We ran r²SCAN on HSE06 geometries on a calcium–hafnium defect pair (Ca$_{Al}$–Hf$_{Al}$) in wurtzite AlN in P6$_3$mc (charge +1, spin 1/2, about C1 symmetry, nucleus: N with 3 Al at 1.90 to 1.94 Å and 1 Ca at 2.19 Å, with the most spin) and found that its C$_Q$(¹⁴N) is 4.42 MHz and its net spin within the atom's Voronoi cell is 0.682 electrons.